ωB97X-D3(BJ) predicts that the reactant complex of the gas-phase reaction MoO2(acac)2 + cyclo[NHSiH2NHSiH2] → MoO2(NHSiH2NHSiH2OC(CH3)(CHC(O)(CH3)))(acac) (singlet; second reactant: a molecular model of a silazane ring of two Si; surface modeled: silicon nitride; acac: acetylacetonate) has a Hirshfeld charge of the first reactant fragment of 0.10 e.